Within PBE+D3(BJ), a neutral Se vacancy (V(Se)) (site 1 of 2) in trigonal ordered GaSe₀.₅S₀.₅ (No. 156) (32-atom simulation cell) is found to have a calculated largest E_g near the Fermi energy of 0.382 eV and a calculated energy of the lowest unoccupied state relative to the highest occupied state of 0.382 eV.
monoclinic PbSi₅C₆ (No. 8) was studied in GLLB-SC, where its calculated largest E_g near the Fermi energy equals 1.519 eV and its calculated energy of the lowest unoccupied state relative to the highest occupied state equals 1.519 eV.
Within HSEsol, a neutral B vacancy (site 3 of 3) in Al2B3N5 (R3m) (40-atom cell) (remark: doubtful: the moment doesn't fit the electron count, so bands are partly filled on this k-mesh) is found to have a calculated largest E_g near the Fermi energy of 1.456 eV, a calculated energy of the lowest unoccupied state relative to the highest occupied state of 0.000 eV, a net spin magnetisation per cell of 1.5 Bohr magnetons and a largest single-site spin moment (m_max) of 0.569 Bohr magnetons.
Ca at the Y position (Ca(Y)) in trigonal lanthanum yttrium oxide (No. 156) (doped with 25% calcium) was studied in PBE, where its calculated largest E_g near the Fermi energy equals 4.167 eV and its calculated energy of the lowest unoccupied state relative to the highest occupied state equals 0.000 eV.
In the lab, undoped SrSe (NaCl type, Fm-3m) shows a band gap of 3.81 eV (single crystal, 2 K, indirect, X conduction band to Γ valence band). Within PBE0, a neutral Sr vacancy (V(Sr)) in cubic strontium selenide (No. 225) (32-atom simulation cell) is found to have a calculated largest E_g near the Fermi energy of 2.714 eV, a calculated energy of the lowest unoccupied state relative to the highest occupied state of 0.780 eV and a largest single-site spin moment (m_max) of 0.123 Bohr magnetons.
A neutral Te vacancy (V(Te)) (site 1 of 3) in trigonal ordered W₀.₅Mo₀.₅Se₀.₅Te₁.₅ (No. 156) (24-atom simulation cell) was studied in PBE (remark: doubtful), where its calculated largest E_g near the Fermi energy equals 0.364 eV.
Within LAK, monoclinic ordered Sc₀.₆In₀.₄N (No. 12) is found to have a calculated largest E_g near the Fermi energy of 2.038 eV and a calculated energy of the lowest unoccupied state relative to the highest occupied state of 2.038 eV.
Within HSE06@PBE, Si substituting for Bi in BiSbBr6 (R3) (1 in 4) is found to have a calculated largest E_g near the Fermi energy of 1.225 eV, a calculated energy of the lowest unoccupied state relative to the highest occupied state of 0.980 eV and a largest single-site spin moment (m_max) of 0.252 Bohr magnetons.